DFT results

PdSbAs (space group P213)
functional: DFT (r2SCAN)
mass density: 8.13 g cm⁻³
ΔE vs. competing phases: 11 meV atom⁻¹
cohesive energy Ec: 3.51 eV/atom
DOS at the Fermi level: 0.25 per eV per atom

Na2Mg2NiGa4Al18Ti2O41 (space group C2/m)
functional: DFT (r2SCAN)
mass density: 3.96 g cm⁻³
ΔE vs. competing phases: 23 meV atom⁻¹
cohesive energy Ec: 6.03 eV/atom

Ba2In2O5 (space group I4122)
functional: DFT (r2SCAN)
mass density: 6.46 g cm⁻³
ΔE vs. competing phases: 55 meV atom⁻¹
cohesive energy Ec: 4.83 eV/atom

TlInSe2 (space group I-42d)
functional: r2SCAN+rVV10
mass density: 6.50 g cm⁻³
ΔE vs. competing phases: 70 meV atom⁻¹
cohesive energy Ec: 3.20 eV/atom
experiment: TlInSe2 (tetragonal, I4/mcm): density = 7.18 g/cm³ (single crystal, 293 K)

Sn2O3 (tin sesquioxide) (space group Pca21)
functional: r2SCAN+rVV10
mass density: 6.42 g cm⁻³
ΔE vs. competing phases: 40 meV atom⁻¹
cohesive energy Ec: 4.81 eV/atom

NbMoSb (space group P4/nmm)
functional: DFT (r2SCAN)
mass density: 8.52 g cm⁻³
cohesive energy Ec: 4.93 eV/atom
DOS at the Fermi level: 0.531 per eV per atom

CeIr3Sn2 (space group P6mm)
functional: DFT (r2SCAN)
mass density: 13.01 g cm⁻³
ΔE vs. competing phases: 71 meV atom⁻¹
cohesive energy Ec: 5.81 eV/atom
DOS at the Fermi level: 0.64 per eV per atom

HfTi2O6 (space group Pm), no spin
functional: DFT (r2SCAN)
mass density: 5.97 g cm⁻³
cohesive energy Ec: 7.09 eV/atom

Nb2Si (space group P6222)
functional: DFT (r2SCAN)
mass density: 7.26 g cm⁻³
ΔE vs. competing phases: 28 meV atom⁻¹
cohesive energy Ec: 6.47 eV/atom
DOS at the Fermi level: 0.63 per eV per atom

Cs8(SH)4(SeH)3F (space group Pm)
functional: r2SCAN+rVV10
mass density: 3.84 g cm⁻³
ΔE vs. competing phases: 38 meV atom⁻¹
cohesive energy Ec: 2.98 eV/atom

GeV16S24 (space group P-1)
functional: DFT (r2SCAN)
mass density: 3.81 g cm⁻³
ΔE vs. competing phases: 29 meV atom⁻¹
cohesive energy Ec: 4.84 eV/atom

CuO (copper(II) oxide) (space group P-1)
functional: r2SCAN+U+rVV10
mass density: 6.74 g cm⁻³
experiment: CuO (monoclinic, C2/c): density = 6.4 g/cm³ (298 K)

Mn3Ir5 (space group Cmmm)
functional: DFT (r2SCAN)
mass density: 16.97 g cm⁻³
ΔE vs. competing phases: 36 meV atom⁻¹
cohesive energy Ec: 5.97 eV/atom
DOS at the Fermi level: 0.77 per eV per atom

TaS (space group P-6m2)
functional: DFT (r2SCAN)
mass density: 11.53 g cm⁻³
ΔE vs. competing phases: 247 meV atom⁻¹
cohesive energy Ec: 6.26 eV/atom
DOS at the Fermi level: 0.58 per eV per atom
experiment: TaS (phase not stated): density = 9.2 g/cm³

ThPt2In (space group P63/mmc)
functional: DFT (r2SCAN)
mass density: 14.21 g cm⁻³
ΔE vs. competing phases: 1 meV atom⁻¹
cohesive energy Ec: 6.01 eV/atom
DOS at the Fermi level: 0.69 per eV per atom

LiSrGaN2 (space group C2/m)
functional: DFT (r2SCAN)
mass density: 4.91 g cm⁻³
ΔE vs. competing phases: -14 meV atom⁻¹
cohesive energy Ec: 3.90 eV/atom
experiment: LiSrGaN2 (monoclinic): density = 4.914 g/cm³ (173 K, calculated from X-ray cell)